{"compound": "C-substituted Hf0.5Zr0.5O2 (monoclinic, P21/c) with a C cation fraction of 3.12%", "system": "zero pressure, one Zr16Hf15CO64 SQS", "method": "r2SCAN+rVV10", "remark": "not checked against measurements", "mean optical permittivity": 4.65}
{"compound": "GaAs (F-43m) with Mg replacing 1.56% of the Ga atoms (3.4×10²⁰ cm⁻³)", "system": "periodic charge-neutral doping, pristine r2SCAN lattice constants, SOC not included", "method": "TASK on r2SCAN geometries", "remark": "the same calculation in HSE06 missed its lab check", "rise of the absorption edge [eV]": 0.278, "optical effective mass of the holes [m_e]": 0.401, "unscreened plasma energy [eV]": 1.09}